rev-vdW-DF2 gives dissociation of adsorbed SiH₄ into SiH₃* and H* on Si-terminated MoSi₂(112) (tetragonal phase) bearing 4.0 PF₃ per nm² (slab area 1.24 × 10⁻¹⁴ cm² per cell) (remark: the layer has a lower arrangement that the search missed; the surface itself rearranges; counts from the reactant's rearranged layer; the top may be too high, as its layer is in a higher form than the reactant's; the search may have missed a lower arrangement of the layer) a breaking Si-H bond distance at the TS of 1.72 angstrom, a magnitude of the imaginary vibrational wavenumber at the saddle point, slab kept rigid of 306 cm⁻¹, a q_Bader(ads) at the TS of -0.13 e and a ZPE(TS) − ZPE(reactant state) of -0.04 eV.
RPBE on r2SCAN geometries predicts that one impact of a neutral 25 eV Ar atom on bare MgO(100) slab (incident along the normal, on a line that passes 0.62 Å from O at the top and 1.48 Å from Mg at the top, slab at 0 K, at the moment of the greatest force on the projectile) (remark: not checked against measurements; one trajectory, not a mean) has a relative potential energy (reference: substrate at rest, projectile far from the surface) of 10.05 eV.
r2SCAN+rVV10 predicts that a shorted capacitor of (0001)-oriented wurtzite-type GaN with (001)-oriented, LaO-terminated LaNiO₃ electrodes (8 cation planes, cubic perovskite LaNiO₃ electrodes pseudomorphically strained to the film, single domain) (remark: not checked against measurements; an electrode reconstructed; an interface reacted) has a zero-field Pz of the mid-film structure (layered hexagonal reference) of 131.4 μC/cm2, a displacement field D in the middle of the film of 128.7 μC/cm2 and an out-of-plane strain εzz in the middle of the film (vs. bulk at the same in-plane lattice constants) of -0.1 %.
HISS + one-dimensional multiphonon theory with HSE06 coupling gives Mg_Sn in tetragonal rutile O₂Sn (total magnetization (μB): 2 for q = 0, 1 for q = -1) (remark: from an extrapolated curve; near or past the s-wave limit, so it only shows fast capture; such values missed their lab check badly, and real capture can be far faster) a direct multiphonon hole capture cross-section at 300 K, charge state -1 of 3.7e-13 cm².
LAK ΔSCF on r2SCAN geometries gives an In atom (neighbours O at 2.04, 2.11, 2.31 and 2.39 Å; H at 1.78 Å; nearest metal In at 3.23 Å; 1.78 Å from the defect) at an O vacancy holding one H (charge +1; as H on metal; the missing O was bonded to 3 In; nearest metals In at 2.1 Å, In at 2.3 Å, In at 2.4 Å, Zn at 3.1 Å and In at 3.8 Å) in amorphous indium-zinc oxide (5:1 In:Zn) (remark: not checked against measurements; a learned potential made the glass; without the cell's charged background, about 0.2 eV higher per unit of positive charge) an In 3d XPS binding energy shift vs. the mean over In atoms in the defect-free film of 0.43 eV.
B3LYP-D4/C-PCM predicts that the second transition state in the aqueous cleavage of the Si-C bond of Si(OH)3-CH3 (a cluster model of a low-k organosilicate) by F⁻ (2 further explicit waters, etchant at 1 mol/L, associative path; at this point: Si-C breaks and H transfer) has a Si–C distance to the leaving group of 2.523 angstrom and a modulus of the imaginary frequency ωi of 1215 cm⁻¹.
RPBE on r2SCAN geometries gives Ca diffusion via vacancies in IrO₂ (#136) (on the Ir sublattice, in a pair with one Ir vacancy) (remark: not checked against measurements; a structure wasn't relaxed in its final electronic state) an Eb(solute–vacancy), with Eb > 0 for attraction of 0.05 eV.
PBEsol gives N_O at the (011) twin boundary in monoclinic HfO₂ (charge state q = -1, one solute per 1.13 nm² of boundary) (remark: not checked against measurements; no finite-size charge correction; the two grains differ in potential) an impurity segregation energy at the most favourable site with respect to a substitutional lattice site in bulk HfO₂ (negative = exothermic) of -0.53 eV.